- Be-doped BAs (F-43m, 3.12% of B sites substituted, 1.1×10²¹ cm⁻³), neutral dopants on a regular lattice, r2SCAN cell of the dopant-free crystal, SOC off: DFT (r2SCAN) (remark: not checked against measurements) band velocity relative to the undoped band's (corrected for the array's band folding, at the Fermi surface) 0.98, spectral weight kept by the unfolded band (at the Fermi surface) 93 %, share of the band on Be (at the Fermi surface) 2.9 %, share of the band on the replaced atom before doping (at the Fermi surface) 1.4 %